Computed values

* diamond cubic Si (Fd-3m), Se on Si's site, charge +2: DFT-r2SCAN (remark: such values missed their lab check; one k-point can split like atoms by about 0.3 eV; the frozen core may make Si's shifts 10 to 20% too large) initial-state E$_{B}$(defective) − E$_{B}$(pristine) for Si 2p, averaged over 4 atoms 2.5 Å from the defect center 1.50 eV, initial-state E$_{B}$(defective) − E$_{B}$(pristine) for Si 2p, averaged over 12 atoms 3.9 Å from the defect center 0.63 eV
* β-trisilicon tetranitride (P6$_{3}$/m, hexagonal), $\mathrm{V_{Si}}$-$\mathrm{V_{N}}$ associate, charge state -3, at the N site with 3 Si neighbors at 1.73 Å: DFT-r2SCAN (remark: such values missed their lab check; the frozen core may make Si's shifts 10 to 20% too large) initial-state E$_{B}$(defective) − E$_{B}$(pristine) for Si 2p, averaged over 2 atoms 2.1 Å from the defect center -0.96 eV, initial-state E$_{B}$(defective) − E$_{B}$(pristine) for Si 2p, averaged over 2 atoms 3.0 Å from the defect center -2.38 eV, initial-state E$_{B}$(defective) − E$_{B}$(pristine) for Si 2p, averaged over 2 atoms 3.3 Å from the defect center -2.21 eV, initial-state E$_{B}$(defective) − E$_{B}$(pristine) for Si 2p, averaged over 2 atoms 3.6 Å from the defect center -2.32 eV
* 4H-carborundum, $\mathrm{F_{i}}$-$\mathrm{B_{Si}}$ associate, 4H phase, q = 0, Si lattice site with 4 Si–C distances of 1.89–1.90 Å: DFT-r2SCAN (remark: such values missed their lab check) Si 2p initial-state CLS (binding-energy scale, perfect-crystal reference) of one atom at a distance of 3.0 Å from the defect centre 0.07 eV, initial-state E$_{B}$(defective) − E$_{B}$(pristine) for Si 2p, averaged over 2 atoms 3.1 Å from the defect center -0.01 eV, initial-state Si 2p ΔBE referenced to the defect-free host (1 atom, distance to defect center 3.3 Å, algebraic minimum over 2 nonequivalent sites at that distance) -0.36 eV, initial-state chemical shift of the silicon 2p binding energy, referenced to the perfect lattice, for the atom with the higher value of 2 distinct kinds lying 3.3 Å from the centre of the defect -0.20 eV, C 1s initial-state CLS (binding-energy scale, perfect-crystal reference) of one atom at a distance of 3.3 Å from the defect centre 0.17 eV, initial-state E$_{B}$(defective) − E$_{B}$(pristine) for C 1s, averaged over 2 atoms 3.4 Å from the defect center 0.17 eV
* α-quartz silicon dioxide (P3$_{2}$21, trigonal), $\mathrm{Ga_{Si}}$-$\mathrm{C_{Si}}$ associate, q = -1: DFT-r2SCAN (remark: such values missed their lab check) Si 2p initial-state CLS (binding-energy scale, perfect-crystal reference) of one atom at a distance of 3.9 Å from the defect centre -1.20 eV, O 1s initial-state CLS (binding-energy scale, perfect-crystal reference) of one atom at a distance of 4.2 Å from the defect centre -0.55 eV, Si 2p initial-state CLS (binding-energy scale, perfect-crystal reference) of one atom at a distance of 4.4 Å from the defect centre -1.16 eV